{"compound": "Ag3Ni", "space_group": "P4/mmm", "method": "EAM (force field)", "VRH shear modulus G [GPa]": 36.08, "isotropic Young's modulus in the Voigt–Reuss–Hill (VRH) scheme [GPa]": 97.64, "stiffness matrix element C11 [GPa]": 174.3, "stiffness matrix element C12 [GPa]": 65.05, "stiffness matrix element C13 [GPa]": 97.55, "stiffness matrix element C33 [GPa]": 130.0}
{"compound": "Ir2RhCo4Ni", "space_group": "P4/mmm", "method": "rVV10", "remark": "doubtful", "VRH shear modulus G [GPa]": 111.5, "isotropic Young's modulus in the Voigt–Reuss–Hill (VRH) scheme [GPa]": 278.9, "stiffness matrix element C11 [GPa]": 294.1, "stiffness matrix element C12 [GPa]": 138.4, "stiffness matrix element C13 [GPa]": 136.8, "stiffness matrix element C33 [GPa]": 268.1}
{"compound": "Ni2PtMn", "space_group": "P4/mmm", "method": "PET-OMat-S (machine-learned potential)", "VRH shear modulus G [GPa]": 94.73, "isotropic Young's modulus in the Voigt–Reuss–Hill (VRH) scheme [GPa]": 238.7, "stiffness matrix element C11 [GPa]": 244.3, "stiffness matrix element C12 [GPa]": 130.2, "stiffness matrix element C13 [GPa]": 125.8, "stiffness matrix element C33 [GPa]": 238.0}
{"compound": "Na2N2F", "space_group": "C2/m", "method": "PET-MAD-S 1.6 (machine-learned potential)", "VRH shear modulus G [GPa]": 26.35, "isotropic Young's modulus in the Voigt–Reuss–Hill (VRH) scheme [GPa]": 65.33, "νH": 0.240, "longitudinal wave velocity of the polycrystalline aggregate [km s⁻¹]": 5.573, "vt (polycrystal) [km s⁻¹]": 3.261, "θD from the mean sound velocity [K]": 464.3}
{"compound": "Ga2Co4FeMn", "space_group": "P4/mmm", "method": "DFT-PBEsol", "VRH shear modulus G [GPa]": 95.18, "isotropic Young's modulus in the Voigt–Reuss–Hill (VRH) scheme [GPa]": 249.4, "stiffness matrix element C11 [GPa]": 390.1, "stiffness matrix element C12 [GPa]": 78.54, "stiffness matrix element C13 [GPa]": 187.7, "stiffness matrix element C33 [GPa]": 280.3}
{"compound": "GaSnNi4Ti2", "space_group": "P4/mmm", "method": "PET-OMat-S (machine-learned potential)", "VRH shear modulus G [GPa]": 38.08, "isotropic Young's modulus in the Voigt–Reuss–Hill (VRH) scheme [GPa]": 105.3, "stiffness matrix element C11 [GPa]": 202.2, "stiffness matrix element C12 [GPa]": 111.7, "stiffness matrix element C13 [GPa]": 134.1, "stiffness matrix element C33 [GPa]": 175.8}
{"compound": "half-Heusler NiLuSb", "space_group": "F-43m", "method": "DFT-r2SCAN", "VRH shear modulus G [GPa]": 68.89, "isotropic Young's modulus in the Voigt–Reuss–Hill (VRH) scheme [GPa]": 169.8, "stiffness matrix element C11 [GPa]": 210.9, "stiffness matrix element C12 [GPa]": 53.31, "stiffness matrix element C44 [GPa]": 62.97}
{"compound": "AlCu4Sc5", "space_group": "P4/mmm", "method": "PET-OMat-S (machine-learned potential)", "VRH shear modulus G [GPa]": 37.63, "isotropic Young's modulus in the Voigt–Reuss–Hill (VRH) scheme [GPa]": 98.16, "stiffness matrix element C11 [GPa]": 115.5, "stiffness matrix element C12 [GPa]": 64.31, "stiffness matrix element C13 [GPa]": 71.84, "stiffness matrix element C33 [GPa]": 105.1}
{"compound": "InAl2As2Sb", "space_group": "Cm", "system": "on the lattice of InAl2P2Sb", "method": "PET-OMAD-S (machine-learned potential)", "VRH shear modulus G [GPa]": 27.91, "isotropic Young's modulus in the Voigt–Reuss–Hill (VRH) scheme [GPa]": 74.96, "νH": 0.343, "longitudinal wave velocity of the polycrystalline aggregate [km s⁻¹]": 4.846, "vt (polycrystal) [km s⁻¹]": 2.371, "θD from the mean sound velocity [K]": 272.8}
{"compound": "barium metaphosphate", "space_group": "C2/c", "method": "SevenNet-0 (machine-learned potential)", "VRH shear modulus G [GPa]": 34.82, "isotropic Young's modulus in the Voigt–Reuss–Hill (VRH) scheme [GPa]": 87.77, "νH": 0.260, "longitudinal wave velocity of the polycrystalline aggregate [km s⁻¹]": 5.105, "vt (polycrystal) [km s⁻¹]": 2.906, "θD from the mean sound velocity [K]": 406.8}
{"compound": "Ag5SbO4S", "space_group": "P4/nmm", "method": "SevenNet-l3i5 (machine-learned potential)", "VRH shear modulus G [GPa]": 5.50, "isotropic Young's modulus in the Voigt–Reuss–Hill (VRH) scheme [GPa]": 15.89, "stiffness matrix element C11 [GPa]": 57.78, "stiffness matrix element C12 [GPa]": 42.70, "stiffness matrix element C13 [GPa]": 41.15, "stiffness matrix element C33 [GPa]": 58.62}
{"compound": "AuCa2O2Cl", "space_group": "R-3m", "method": "DFT (LDA)", "VRH shear modulus G [GPa]": 23.71, "isotropic Young's modulus in the Voigt–Reuss–Hill (VRH) scheme [GPa]": 64.32, "stiffness matrix element C11 [GPa]": 112.0, "stiffness matrix element C12 [GPa]": 61.87, "stiffness matrix element C13 [GPa]": 49.03}
{"compound": "AlCu3Nb", "space_group": "Cmcm", "method": "MACE-MPA-0 (machine-learned potential)", "VRH shear modulus G [GPa]": 40.60, "isotropic Young's modulus in the Voigt–Reuss–Hill (VRH) scheme [GPa]": 111.0, "νH": 0.367, "longitudinal wave velocity of the polycrystalline aggregate [km s⁻¹]": 5.095, "vt (polycrystal) [km s⁻¹]": 2.338, "θD from the mean sound velocity [K]": 326.3}
{"compound": "Sn2Cu5Au", "space_group": "Pmm2", "method": "SevenNet-l3i5 (machine-learned potential)", "VRH shear modulus G [GPa]": 15.27, "isotropic Young's modulus in the Voigt–Reuss–Hill (VRH) scheme [GPa]": 43.60, "νH": 0.428, "longitudinal wave velocity of the polycrystalline aggregate [km s⁻¹]": 3.458, "vt (polycrystal) [km s⁻¹]": 1.229, "θD from the mean sound velocity [K]": 167.0}
{"compound": "sodium bifluoride", "space_group": "R-3m", "method": "N12", "VRH shear modulus G [GPa]": 12.79, "isotropic Young's modulus in the Voigt–Reuss–Hill (VRH) scheme [GPa]": 34.30, "stiffness matrix element C11 [GPa]": 47.96, "stiffness matrix element C12 [GPa]": 18.36, "stiffness matrix element C13 [GPa]": 28.46}
{"compound": "Ba2Fe2O5", "space_group": "P4/mmm", "method": "DFT-PBEsol", "remark": "not the ground state; doubtful", "VRH shear modulus G [GPa]": 74.28, "isotropic Young's modulus in the Voigt–Reuss–Hill (VRH) scheme [GPa]": 185.3, "stiffness matrix element C11 [GPa]": 220.4, "stiffness matrix element C12 [GPa]": 103.0, "stiffness matrix element C13 [GPa]": 67.28, "stiffness matrix element C33 [GPa]": 192.2}
{"compound": "InKS", "space_group": "Cmcm", "method": "PET-MAD-S 1.6 (machine-learned potential)", "VRH shear modulus G [GPa]": 13.57, "isotropic Young's modulus in the Voigt–Reuss–Hill (VRH) scheme [GPa]": 35.55, "νH": 0.309, "longitudinal wave velocity of the polycrystalline aggregate [km s⁻¹]": 3.702, "vt (polycrystal) [km s⁻¹]": 1.945, "θD from the mean sound velocity [K]": 211.5}
{"compound": "Bi3Se2S2", "space_group": "C2/m", "method": "PET-OMat-S (machine-learned potential)", "VRH shear modulus G [GPa]": 6.04, "isotropic Young's modulus in the Voigt–Reuss–Hill (VRH) scheme [GPa]": 17.04, "νH": 0.411, "longitudinal wave velocity of the polycrystalline aggregate [km s⁻¹]": 2.483, "vt (polycrystal) [km s⁻¹]": 0.965, "θD from the mean sound velocity [K]": 103.6}
{"compound": "Au7V", "space_group": "I4/mmm", "method": "SevenNet-l3i5 (machine-learned potential)", "VRH shear modulus G [GPa]": 18.10, "isotropic Young's modulus in the Voigt–Reuss–Hill (VRH) scheme [GPa]": 51.98, "stiffness matrix element C11 [GPa]": 162.3, "stiffness matrix element C12 [GPa]": 122.7, "stiffness matrix element C13 [GPa]": 124.3, "stiffness matrix element C33 [GPa]": 147.6}
{"compound": "ordered In0.25Ga0.75As0.75Sb0.25", "space_group": "P3m1", "method": "PET-OMAD-S (machine-learned potential)", "VRH shear modulus G [GPa]": 29.46, "isotropic Young's modulus in the Voigt–Reuss–Hill (VRH) scheme [GPa]": 75.09, "stiffness matrix element C11 [GPa]": 95.69, "stiffness matrix element C12 [GPa]": 39.94, "stiffness matrix element C13 [GPa]": 27.19, "stiffness matrix element C33 [GPa]": 120.3}
{"compound": "IrSeF", "space_group": "P3m1", "method": "DFT (LDA)", "remark": "doubtful: it relaxed to a cell whose proportions differ from the given one's by over 8%", "VRH shear modulus G [GPa]": 34.07, "isotropic Young's modulus in the Voigt–Reuss–Hill (VRH) scheme [GPa]": 88.65, "stiffness matrix element C11 [GPa]": 205.1, "stiffness matrix element C12 [GPa]": 83.41, "stiffness matrix element C13 [GPa]": 51.76, "stiffness matrix element C33 [GPa]": 55.30}
{"compound": "PbLaO2Br", "space_group": "I4mm", "method": "SevenNet-l3i5+D3(BJ) (machine-learned potential)", "VRH shear modulus G [GPa]": 18.80, "isotropic Young's modulus in the Voigt–Reuss–Hill (VRH) scheme [GPa]": 47.43, "stiffness matrix element C11 [GPa]": 85.58, "stiffness matrix element C12 [GPa]": 39.07, "stiffness matrix element C13 [GPa]": 17.71, "stiffness matrix element C33 [GPa]": 29.98}
{"compound": "Al4CN2O", "space_group": "I-42m", "method": "SevenNet-l3i5 (machine-learned potential)", "VRH shear modulus G [GPa]": 87.12, "isotropic Young's modulus in the Voigt–Reuss–Hill (VRH) scheme [GPa]": 223.5, "stiffness matrix element C11 [GPa]": 233.2, "stiffness matrix element C12 [GPa]": 145.8, "stiffness matrix element C13 [GPa]": 133.1, "stiffness matrix element C33 [GPa]": 251.7}
{"compound": "GaPt2Fe", "space_group": "P4/mmm", "method": "PET-OMat-S (machine-learned potential)", "VRH shear modulus G [GPa]": 57.46, "isotropic Young's modulus in the Voigt–Reuss–Hill (VRH) scheme [GPa]": 151.2, "stiffness matrix element C11 [GPa]": 178.5, "stiffness matrix element C12 [GPa]": 101.3, "stiffness matrix element C13 [GPa]": 117.3, "stiffness matrix element C33 [GPa]": 210.6}
{"compound": "SbNO", "space_group": "Cc", "method": "MACE-MPA-0 (machine-learned potential)", "VRH shear modulus G [GPa]": 10.83, "isotropic Young's modulus in the Voigt–Reuss–Hill (VRH) scheme [GPa]": 29.01, "νH": 0.339, "longitudinal wave velocity of the polycrystalline aggregate [km s⁻¹]": 3.488, "vt (polycrystal) [km s⁻¹]": 1.721, "θD from the mean sound velocity [K]": 202.4}
{"compound": "Pt7W", "space_group": "I4/mmm", "method": "EAM (force field)", "VRH shear modulus G [GPa]": 47.26, "isotropic Young's modulus in the Voigt–Reuss–Hill (VRH) scheme [GPa]": 133.1, "stiffness matrix element C11 [GPa]": 282.0, "stiffness matrix element C12 [GPa]": 218.0, "stiffness matrix element C13 [GPa]": 222.9, "stiffness matrix element C33 [GPa]": 283.6}
{"compound": "TiSnBr6", "space_group": "C2/m", "method": "rev-vdW-DF2", "VRH shear modulus G [GPa]": 10.38, "isotropic Young's modulus in the Voigt–Reuss–Hill (VRH) scheme [GPa]": 26.48, "νH": 0.276}
{"compound": "strontium pyroniobate", "space_group": "C2/m", "method": "SevenNet-0 (machine-learned potential)", "VRH shear modulus G [GPa]": 21.60, "isotropic Young's modulus in the Voigt–Reuss–Hill (VRH) scheme [GPa]": 58.95, "νH": 0.364, "longitudinal wave velocity of the polycrystalline aggregate [km s⁻¹]": 5.120, "vt (polycrystal) [km s⁻¹]": 2.365, "θD from the mean sound velocity [K]": 300.0}
{"compound": "PdPt4FeAs", "space_group": "P4/mmm", "method": "SevenNet-0 (machine-learned potential)", "VRH shear modulus G [GPa]": 55.72, "isotropic Young's modulus in the Voigt–Reuss–Hill (VRH) scheme [GPa]": 151.7, "stiffness matrix element C11 [GPa]": 256.9, "stiffness matrix element C12 [GPa]": 167.0, "stiffness matrix element C13 [GPa]": 148.1, "stiffness matrix element C33 [GPa]": 212.2}
{"compound": "VCo2Pb", "space_group": "I4/mmm", "system": "on the lattice of VCo2Ge", "method": "DFT-r2SCAN", "remark": "doubtful", "VRH shear modulus G [GPa]": 106.2, "isotropic Young's modulus in the Voigt–Reuss–Hill (VRH) scheme [GPa]": 291.2, "νH": 0.371, "longitudinal wave velocity of the polycrystalline aggregate [km s⁻¹]": 6.242, "vt (polycrystal) [km s⁻¹]": 2.823, "θD from the mean sound velocity [K]": 417.3}
{"compound": "Al2CuPS2", "space_group": "I-4m2", "method": "PET-MAD-S 1.6+D3(BJ) (machine-learned potential)", "VRH shear modulus G [GPa]": 37.44, "isotropic Young's modulus in the Voigt–Reuss–Hill (VRH) scheme [GPa]": 97.85, "stiffness matrix element C11 [GPa]": 149.7, "stiffness matrix element C12 [GPa]": 38.50, "stiffness matrix element C13 [GPa]": 67.60, "stiffness matrix element C33 [GPa]": 113.0}
{"compound": "PdCoTi6", "space_group": "Pm-3", "method": "MACE-MPA-0 (machine-learned potential)", "VRH shear modulus G [GPa]": 38.10, "isotropic Young's modulus in the Voigt–Reuss–Hill (VRH) scheme [GPa]": 104.4, "stiffness matrix element C11 [GPa]": 177.2, "stiffness matrix element C12 [GPa]": 112.8, "stiffness matrix element C44 [GPa]": 42.61, "νH": 0.370}